Calculations on an antiparallel bilayer of InSe in AbbA AccA stacking (stacking written from the bottom layer up, anion sites capitalized) with r2SCAN+rVV10 (remark: not checked against measurements) yield an energy relative to AbbA BaaB stacking of 84.45 meV per unit cell and an interlayer distance between facing atomic planes of 3.878 Å.